Crystal	Space group	System	Theory	Density of states within about 0.4 eV of the Fermi level [states/eV per atom]	Spin polarisation near the Fermi level [%]	Net spin moment of the cell [μB]	Largest spin moment on one atom [μB]
LiCu₃MnSe₄	P-43m, No. 215	neutral Mn_Li center, supercell of 36 atoms	DFT (r2SCAN)	0.402	72.21	18	4.174